DFT results

Formula, Space group, Case, Theory, Remark, Substitution energy [eV]
AgSn2As3, Cc, "Ge substituting for As (site 1 of 3), 1 in 18", r2SCAN, -, 0.60
Hf₅S₆Se₂Te₂, Cm, "vanadium replacing Hf (next to 4 S, 1 Se and 1 Te), 1 in 10", vdW-DF2, doubtful, 2.37
Y4Ag, I4/m, "Au substituting for Ag, 1 in 5", rev-vdW-DF2, doubtful: it includes the strain energy of another functional's geometry, -1.21
purple plague (AuAl₂), Fm3̄m, "Ge replacing Al (Ge_Al), 1 in 16", PBEsol+D3, -, 0.67
Ge₅Si₃C₆, Cm, "Al replacing Ge (Al_Ge) (site 5 of 5), 1 in 20", HSE06, -, -0.55
SrAgZnSi₂, I4̄m2, "In replacing Zn (In_Zn), 1 in 5", PET-OMat-S (machine-learned potential), -, 0.44
InBiO4, P2/c, "F substituting for O (next to 2 Bi and 1 In), 1 in 16", PBEsol, -, -1.70
magnesium orthogermanate, Fd3̄m, "Cd replacing Mg (Cd_Mg), 1 in 16", HSE06, doubtful: it includes the strain energy of another functional's geometry, 4.47
Pt₂CuAl₃, P4̄m2, "Sn replacing Al (Sn_Al) (next to 4 Pt), 1 in 12", r2SCAN, -, 1.03
Fe₄PtPd, F4̄3m, "Cr replacing Fe (Cr_Fe), 1 in 16", PET-OMat-S (machine-learned potential), -, 0.11
MgCdHg₂Se₄, I4̄2m, "Tl replacing Cd (Tl_Cd), 1 in 4", TM, doubtful: it includes the strain energy of another functional's geometry, 1.13
Cu₄ZnAl₃, Pmma, "Sn replacing Al (Sn_Al) (site 1 of 3), 1 in 12", LDA, doubtful: it includes the strain energy of another functional's geometry, 1.52
Ca₃Ga₂Ge₄, C2/m, "In replacing Ge (In_Ge) (next to 1 Ga and 2 Ge), 1 in 12", r2SCAN, -, 0.34
NaAgIn₂Te₄, I4̄2m, "Hg replacing In (Hg_In), 1 in 8", r2SCAN+SOC, doubtful: it includes the strain energy of another functional's geometry, 1.20
Zr₅Ga₃, P6₃/mcm, "vanadium replacing Zr (8-fold site), 1 in 20", PBEsol, -, 0.48
BeLa₃AlS₇, P6₃, "P replacing S (P_S) (site 1 of 3), 1 in 28", r2SCAN, -, 3.50
Ag₅ZnIn, P4/mmm, "Si replacing In (Si_In), 1 in 4", PBEsol, -, 0.75
MgO2, Pa-3, "Li substituting for Mg, 1 in 16", r2SCAN+D3(BJ)-ATM, -, 3.65
rock-salt niobium carbide, Fm3̄m, "Se replacing C (Se_C), 1 in 16", r2SCAN, -, 2.12
Y2RuNi3Ga4, P-4m2, "Al substituting for Ga (site 2 of 3), 1 in 16", r2SCAN, -, -0.05
Ca₂Rh₃P, R3̄m, "Ni replacing Rh (Ni_Rh), 1 in 12", HSE06, -, 0.73
Hf₃Ti₂Ge₃, P6₃/mcm, "Sn replacing Ge (Sn_Ge), 1 in 12", r2SCAN, -, 1.15
Mo₄S₂Se₃Te₃, P1, "As replacing Te (As_Te) (site 3 of 3), 1 in 6", rVV10, doubtful: it relaxed to a cell whose proportions differ from the given one's by over 8%, 0.61
TiSn₃S₈, P3̄m1, "Se replacing S (Se_S) (site 3 of 4), 1 in 24", r2SCAN+D3(BJ), -, 0.30
La₂ZnPtO₆, P2₁/c, "Se replacing O (Se_O) (site 3 of 3), 1 in 24", HSE06, -, 4.13
Ca₄MgIn₃, R3̄m, "Hg replacing In (Hg_In) (14-fold site), 1 in 12", PBEsol, -, -0.10
mitrofanovite Pt₃Te₄, -, "vanadium replacing Pt (next to 3 Pt and 3 Te), 1 in 12", r2SCAN, -, 0.49
Si4CGe3, Pmm2, "N substituting for C, 1 in 4", LDA, doubtful: it includes the strain energy of another functional's geometry, -1.96
In2Ga3Sb5, F222, "Sn substituting for Sb (next to 4 Ga and 2 Sb), 1 in 15", r2SCAN, -, 0.07
Ti2Mo, I4/mmm, "Hf substituting for Ti, 1 in 18", MACE-MPA-0 (machine-learned potential), -, 0.11
Ag₂CuPS₄, I4̄, "Si replacing P (Si_P), 1 in 4", r2SCAN, -, -0.96
Ca2AlTaO6, P21/c, "S substituting for O (site 1 of 3), 1 in 24", SCAN+rVV10, doubtful: it includes the strain energy of another functional's geometry, 5.10